First-principles data

r2SCAN gives monoclinic Sc2Ni2Cu (C2/c) an interband ε2 (3 eV) of 13 and an interband ε2 (5 eV) of 7.7.

r2SCAN gives hexagonal Cu3Zn (P63/mmc) an interband ε2 (0.5 eV) of 9.4, an interband ε2 (0.75 eV) of 5.9, an interband ε2 (1 eV) of 9.6, an interband ε2 (1.25 eV) of 27, an interband ε2 (1.5 eV) of 18 and an interband ε2 (2 eV) of 7.2.

r2SCAN predicts that monoclinic Rh5IrIn6 (P2/m) has an interband ε2 (3 eV) of 10 and an interband ε2 (5 eV) of 8.1.

r2SCAN gives tetragonal MoIr (P4/mmm) an interband ε2 (0.5 eV) of 21, an interband ε2 (0.75 eV) of 31, an interband ε2 (1 eV) of 42, an interband ε2 (1.25 eV) of 45, an interband ε2 (1.5 eV) of 39 and an interband ε2 (2 eV) of 35.

r2SCAN gives tetragonal CaPt2InSi (P4/nmm) an interband ε2 (3 eV) of 7.0 and an interband ε2 (5 eV) of 6.1.

r2SCAN predicts that hexagonal V4NiAuC2 (P-6m2) has an interband ε2 (0.5 eV) of 70, an interband ε2 (0.75 eV) of 47, an interband ε2 (1 eV) of 37, an interband ε2 (1.25 eV) of 39, an interband ε2 (1.5 eV) of 37 and an interband ε2 (2 eV) of 34.

r2SCAN predicts that tetragonal Nb4ZnGe (P4/mcc) has an interband ε2 (3 eV) of 16 and an interband ε2 (5 eV) of 10.

r2SCAN predicts that hexagonal Hf3RhCu2Al3 (P-62m) has an interband ε2 (3 eV) of 15 and an interband ε2 (5 eV) of 9.1.

r2SCAN gives trigonal BiPtSe (P3m1) an interband ε2 (0.5 eV) of 32, an interband ε2 (0.75 eV) of 28, an interband ε2 (1 eV) of 22, an interband ε2 (1.25 eV) of 20, an interband ε2 (1.5 eV) of 25 and an interband ε2 (2 eV) of 18.

r2SCAN predicts that rhombohedral Ba2Pd3In (R-3m) has an interband ε2 (0.5 eV) of 42, an interband ε2 (0.75 eV) of 43, an interband ε2 (1 eV) of 42, an interband ε2 (1.25 eV) of 22, an interband ε2 (1.5 eV) of 15 and an interband ε2 (2 eV) of 13.

r2SCAN gives monoclinic Mg2TiPd8 (C2/m) an interband ε2 (0.5 eV) of 66, an interband ε2 (0.75 eV) of 51, an interband ε2 (1 eV) of 46, an interband ε2 (1.25 eV) of 40, an interband ε2 (1.5 eV) of 38 and an interband ε2 (2 eV) of 31.

r2SCAN predicts that Rh2Ir3Pt2 (Cmmm) has an interband ε2 (0.5 eV) of 233, an interband ε2 (0.75 eV) of 134, an interband ε2 (1 eV) of 92, an interband ε2 (1.25 eV) of 72, an interband ε2 (1.5 eV) of 54 and an interband ε2 (2 eV) of 34.

r2SCAN predicts that orthorhombic Sr2Pt3Zn5 (Ibam) has an interband ε2 (0.5 eV) of 95, an interband ε2 (0.75 eV) of 47, an interband ε2 (1 eV) of 39, an interband ε2 (1.25 eV) of 27, an interband ε2 (1.5 eV) of 24 and an interband ε2 (2 eV) of 15.

r2SCAN gives cubic Ni3AuN (Pm-3m) an interband ε2 (0.5 eV) of 56, an interband ε2 (0.75 eV) of 37, an interband ε2 (1 eV) of 35, an interband ε2 (1.25 eV) of 19, an interband ε2 (1.5 eV) of 13 and an interband ε2 (2 eV) of 9.3.

r2SCAN gives BaPt3Au2 (P6/mmm) an interband ε2 (3 eV) of 11 and an interband ε2 (5 eV) of 5.3.

r2SCAN gives YRuIn (P-62m) an interband ε2 (3 eV) of 12 and an interband ε2 (5 eV) of 5.5.